First-principles data

With r2SCAN+rVV10, we obtain for atomic N adsorbed on diamond(100)-(2×1), with one H on each dimer atom (coverage 0.99 per nm²) (remark: at best metastable, as a reacted form is lower in r2SCAN+rVV10) a net Bader charge on the adsorbate of -0.03 e, a vacuum level shift on adsorption of 0.06 eV and a magnitude of the adsorbate's Hirshfeld spin moment of 2.89 μB.
Calculations on Al(CH<sub>3</sub>CH(CH<sub>2</sub>)CH<sub>3</sub>)2(ads) on Al<sub>3</sub>Ta(110) (Al termination) with rev-vdW-DF2 (remark: some starts fell apart, so it may be short-lived) yield a net Bader charge on the adsorbate of -0.13 e, a work function change on adsorption (one adsorbate per 1.4 nm²) of -0.15 eV and a highest harmonic wavenumber of the adsorbate of 2993 cm-1.
With r2SCAN+rVV10, we obtain for RuCpEt(CO)2 adsorbed on hydroxylated α-Al2O3(0001), with 15.3 bridging OH per nm² (adsorbed without dissociation, 0.73/nm²) a net Bader charge on the adsorbate of 0.00 e and a vacuum level shift on adsorption of -0.20 eV.
Calculations on Hf(OiPr)4 adsorbed on 4H-SiC(0001), with one OH on each top Si atom (coverage 0.56 per nm², intact) with r2SCAN+rVV10 (remark: an idealized termination) yield a net Bader charge on the adsorbate of 0.10 e and a vacuum level shift on adsorption of -0.18 eV.
Calculations on NH3 adsorbed on hydroxylated MgO(111), with 13.1 bridging OH per nm² (coverage 1.09 per nm², intact) with r2SCAN+rVV10 yield a net Bader charge on the adsorbate of -0.01 e and a vacuum level shift on adsorption of 0.16 eV.
Calculations on the adsorbed acetylacetonato complex CuO(acac) on Cu(111) (acac: acetylacetonate) with rev-vdW-DF2 yield a net Bader charge on the adsorbate of -0.99 e, a work function change on adsorption (one adsorbate per 0.9 nm²) of -0.85 eV and a highest harmonic wavenumber of the adsorbate of 3057 cm-1.
With rev-vdW-DF2, we obtain for Ru(PhEt) adsorbed on Ru(10-15) (PhEt: ethylbenzene) a net Bader charge on the adsorbate of -0.19 e, a work function change on adsorption (one adsorbate per 1.35 nm²) of -0.97 eV and a highest harmonic wavenumber of the adsorbate of 3087 cm-1.
With r2SCAN+rVV10, we obtain for phenylamine adsorbed on an unpassivated tungsten (110) surface (adsorbed without dissociation, 0.88/nm²) a net Bader charge on the adsorbate of -1.12 e and a work function change on adsorption of -1.30 eV.
With rev-vdW-DF2, we obtain for H<sub>2</sub>O on O-precovered Rh(111) (7.9 O/nm²) (supercell area of 1.01 nm²) (remark: the layer rearranges into a higher form than its reference, and a lower one may exist; the search may have missed a lower arrangement of the layer) a net Bader charge on the adsorbate of 0.13 e, a work function change on adsorption of -0.55 eV and a highest harmonic wavenumber of the adsorbate of 3596 cm-1.
With rev-vdW-DF2, we obtain for MeCp adsorbed on Sc/Si-terminated ScSi(010) (axes c < a < b) a net Bader charge on the adsorbate of -0.76 e, a work function change on adsorption (one adsorbate per 1.16 nm²) of 0.14 eV and a highest harmonic wavenumber of the adsorbate of 3141 cm-1.
With r2SCAN+rVV10, we obtain for PH<sub>3</sub> adsorption on the pristine TiN(111) slab with Ti termination (adsorbed without dissociation, 1.08/nm²) (remark: the slab's magnetism is unchecked; the slab's magnetism is probably much exaggerated; at best metastable, as a reacted form is lower in r2SCAN+rVV10) a net Bader charge on the adsorbate of -1.02 e, a work function change on adsorption of -0.11 eV and a magnitude of the adsorbate's Hirshfeld spin moment of 0.04 μB.
Calculations on adsorbed SiH<sub>2</sub> on hydroxylated anatase-TiO<sub>2</sub>(001), 4.7 terminal OH/nm² (adsorbed without dissociation, 0.78/nm²) with r2SCAN+rVV10 (remark: the gap nearly closes, so it's sensitive to the cell and method; the real surface's reconstruction is left out; a bond of the surface opens) yield a net Bader charge on the adsorbate of 1.68 e and a vacuum level shift on adsorption of -1.12 eV.
Calculations on CHCHCC adsorbed on Mo(110) with rev-vdW-DF2 yield a net Bader charge on the adsorbate of -1.85 e, a work function change on adsorption (one adsorbate per 1.12 nm²) of -0.16 eV and a highest harmonic wavenumber of the adsorbate of 3019 cm-1.
With r2SCAN+rVV10, we obtain for SiCl2 adsorbed on hydroxylated monoclinic ZrO2(-111), with 4.5 bridging OH per nm² (coverage 0.75 per nm², intact) (remark: a bond of the surface opens) a net Bader charge on the adsorbate of 0.31 e and a vacuum level shift on adsorption of 0.84 eV.
With rev-vdW-DF2, we obtain for cyclo[C(CCH3)CCCHCH] adsorbed on Ni/Si-terminated NiSi(111) a net Bader charge on the adsorbate of -2.51 e, a work function change on adsorption (one adsorbate per 1.16 nm²) of -0.60 eV and a highest harmonic wavenumber of the adsorbate of 3125 cm-1.
With r2SCAN+rVV10, we obtain for atomic F adsorbed on hydroxylated hexagonal La2O3(0001), with 10.0 OH per nm² (0.83/nm² coverage) (remark: one of several forms of this termination; the surface is metastable, as it has a lower form) a net Bader charge on the adsorbate of -0.82 e, a vacuum level shift on adsorption of 0.65 eV and a magnitude of the adsorbate's Hirshfeld spin moment of 0.00 μB.
With rev-vdW-DF2, we obtain for Al(C2H5)3 adsorbed on Al-terminated θ-CuAl2(001) precovered with 2.2 dmap per nm² (1.83 nm² cell, dmap: 1-dimethylamino-2-propoxide) (remark: the surface itself rearranges; it may split as it lands) a net Bader charge on the adsorbate of -0.01 e, a work function change on adsorption of 0.64 eV and a highest harmonic wavenumber of the adsorbate of 2984 cm-1.
With rev-vdW-DF2, we obtain for SiH<sub>3</sub>SiH<sub>2</sub> adsorbed on the Ir(111) surface with 3.1 preadsorbed acetylacetonate ligands per nm² (1.61 nm² cell, acac: acetylacetonate) (remark: the layer rearranges into a higher form than its reference, and a lower one may exist; the layer has a lower arrangement that the search missed; the search may have missed a lower arrangement of the layer) a net Bader charge on the adsorbate of 0.61 e, a work function change on adsorption of 0.13 eV and a highest harmonic wavenumber of the adsorbate of 2214 cm-1.
With r2SCAN+rVV10, we obtain for ZnEt2 adsorbed on bare β-Si3N4(0001) (adsorbed without dissociation, 0.67/nm²) (remark: the surface is metastable, as it has a lower form; at best metastable, as a reacted form is lower in r2SCAN+rVV10) a net Bader charge on the adsorbate of 0.05 e and a vacuum level shift on adsorption of -0.79 eV.
Calculations on SiCl<sub>2</sub>N(CH<sub>3</sub>)<sub>2</sub> adspecies on the Si termination of CoSi<sub>2</sub>(111) with rev-vdW-DF2 yield a net Bader charge on the adsorbate of -0.26 e, a work function change on adsorption (one adsorbate per 1.12 nm²) of -0.57 eV and a highest harmonic wavenumber of the adsorbate of 3058 cm-1.
With rev-vdW-DF2, we obtain for adsorbed SiH<sub>3</sub> on the silicon-terminated (210) surface of TiSi (indexed with b < c < a) a net Bader charge on the adsorbate of -0.44 e, a work function change on adsorption (one adsorbate per 0.97 nm²) of -0.24 eV and a highest harmonic wavenumber of the adsorbate of 2145 cm-1.
With rev-vdW-DF2, we obtain for B atom adsorbed on the Al/Sc-terminated (111) surface of Al<sub>3</sub>Sc (remark: the surface itself rearranges; an adsorbed atom has sunk below the surface) a net Bader charge on the adsorbate of -2.52 e, a work function change on adsorption (one adsorbate per 1.16 nm²) of 0.01 eV and a highest harmonic wavenumber of the adsorbate of 525 cm-1.
With rev-vdW-DF2, we obtain for NH adsorbed at the Ni-terminated (100) face of δ-Ni<sub>2</sub>Si, with axes b < a < c a net Bader charge on the adsorbate of -1.10 e, a work function change on adsorption (one adsorbate per 1.05 nm²) of -0.27 eV and a highest harmonic wavenumber of the adsorbate of 3416 cm-1.
With rev-vdW-DF2, we obtain for SiCl<sub>2</sub>F on the silicon-terminated (021) surface of C49-phase TiSi<sub>2</sub> (lattice parameters a < c < b) a net Bader charge on the adsorbate of -0.32 e, a work function change on adsorption (one adsorbate per 1.36 nm²) of 0.13 eV and a highest harmonic wavenumber of the adsorbate of 804 cm-1.
With rev-vdW-DF2, we obtain for CH<sub>3</sub>N(CH<sub>2</sub>)CHCHNCH<sub>3</sub> on Co/Si-terminated CoSi(100) a net Bader charge on the adsorbate of -0.61 e, a work function change on adsorption (one adsorbate per 1.17 nm²) of -1.29 eV and a highest harmonic wavenumber of the adsorbate of 3084 cm-1.
Calculations on TiCl4 adsorbed on bare rutile SnO2(110) (coverage 0.78 per nm², intact) with r2SCAN+rVV10 (remark: partly dissociated, with a bond stretched by over 18%; at best metastable, as a reacted form is lower in r2SCAN+rVV10) yield a net Bader charge on the adsorbate of 0.02 e and a vacuum level shift on adsorption of 0.39 eV.
Calculations on W(CO)<sub>6</sub>/Si(100)-(2×1)-H (one H bonded to each dimer atom) (adsorbed without dissociation, 0.85/nm²) with r2SCAN+rVV10 yield a net Bader charge on the adsorbate of -0.05 e and a vacuum level shift on adsorption of -0.02 eV.
With r2SCAN+rVV10, we obtain for CHF<sub>3</sub> on the pristine trigonal α-quartz SiO<sub>2</sub> (0001) surface closed by siloxane bridges (adsorbed without dissociation, 0.70/nm²) a net Bader charge on the adsorbate of -0.01 e and a vacuum level shift on adsorption of 0.35 eV.
Calculations on a RuCl(CO) adsorbate on Al-terminated RuAl(100) bearing 5.6 C atoms nm⁻² (supercell area of 1.07 nm²) with rev-vdW-DF2 (remark: the surface itself rearranges; the layer rearranges into a higher form than its reference, and a lower one may exist) yield a net Bader charge on the adsorbate of -2.52 e, a work function change on adsorption of 0.51 eV and a highest harmonic wavenumber of the adsorbate of 1488 cm-1.
Calculations on CH<sub>3</sub>NH_ad on N-term. ε-TaN(10-11) with rev-vdW-DF2 yield a net Bader charge on the adsorbate of -0.54 e, a work function change on adsorption (one adsorbate per 1.12 nm²) of -0.30 eV and a highest harmonic wavenumber of the adsorbate of 3325 cm-1.
Calculations on Cp adsorbed on Si-terminated IrSi(011) (axes b < a < c) with rev-vdW-DF2 yield a net Bader charge on the adsorbate of -1.14 e, a work function change on adsorption (one adsorbate per 1.57 nm²) of -0.25 eV and a highest harmonic wavenumber of the adsorbate of 3109 cm-1.
Calculations on BN on Al/Ni-terminated NiAl(110) with rev-vdW-DF2 yield a net Bader charge on the adsorbate of -1.61 e, a work function change on adsorption (one adsorbate per 0.94 nm²) of 0.05 eV and a highest harmonic wavenumber of the adsorbate of 1238 cm-1.